Simulation summary

- CsAlO2 [#227]: r2SCAN meta-GGA total magnetic moment per atom 0.00 Bohr magnetons per atom
- Ba2Cu7Se6 [#38]: r2SCAN meta-GGA total magnetic moment per atom 0.00 Bohr magnetons per atom
- CsPd4Sb4 [#10]: r2SCAN+rVV10 total magnetic moment per atom 0.00 Bohr magnetons per atom
- orthorhombic CaTiO3 [#62]: r2SCAN+rVV10 total magnetic moment per atom 0.00 Bohr magnetons per atom
- Ba2IrPt2 [#64]: r2SCAN meta-GGA (remark: the magnetic order is undecided) total magnetic moment per atom 0.10 Bohr magnetons per atom
- half-Heusler TiNiGe [#216]: r2SCAN meta-GGA total magnetic moment per atom 0.00 Bohr magnetons per atom
- Cs2NaSbCl6 double perovskite [#225]: r2SCAN+rVV10 total magnetic moment per atom 0.00 Bohr magnetons per atom
- Tl3AgO2F4 [P21/m]: r2SCAN+rVV10 total magnetic moment per atom 0.00 Bohr magnetons per atom
- GaAlS3 [#164]: r2SCAN meta-GGA total magnetic moment per atom 0.00 Bohr magnetons per atom
- KAlTe2 [#15]: r2SCAN+rVV10 total magnetic moment per atom 0.00 Bohr magnetons per atom
- Na3Tb5Cl18 [#174]: r2SCAN+rVV10 (remark: 4f moments left out) total magnetic moment per atom 0.00 Bohr magnetons per atom
- SnSe [#36]: r2SCAN+rVV10 total magnetic moment per atom 0.00 Bohr magnetons per atom
- B19 WIr [#51]: DFT (PBE) total magnetic moment per atom 0.00 Bohr magnetons per atom
- CsCl-type LiPd: r2SCAN+rVV10 total magnetic moment per atom 0.00 Bohr magnetons per atom
- Nb2O4BrCl [#2]: r2SCAN+rVV10 total magnetic moment per atom 0.00 Bohr magnetons per atom
- WTc2Ga [#225]: r2SCAN+rVV10 total magnetic moment per atom 0.00 Bohr magnetons per atom
- Sc4MgNi2Pd2 [#139]: BEEF-vdW total magnetic moment per atom 0.00 Bohr magnetons per atom
- Gd5Ni2 [#15]: r2SCAN meta-GGA total magnetic moment per atom 5.61 Bohr magnetons per atom
- MgCu2-type YPt2: DFT (PBEsol) total magnetic moment per atom 0.00 Bohr magnetons per atom
- SmPd2P2 [I4/mmm]: r2SCAN meta-GGA (remark: 4f moments left out) total magnetic moment per atom 0.00 Bohr magnetons per atom
- Sc2Rh3Pb [#123]: r2SCAN+rVV10 total magnetic moment per atom 0.00 Bohr magnetons per atom
- cubic Cs2ZrI6: r2SCAN+rVV10 total magnetic moment per atom 0.00 Bohr magnetons per atom
- Ba3Er2O5Te [#123]: r2SCAN meta-GGA (remark: 4f moments left out) total magnetic moment per atom 0.00 Bohr magnetons per atom
- 2H-CuScO2 [#194]: DFT (PBEsol) total magnetic moment per atom 0.00 Bohr magnetons per atom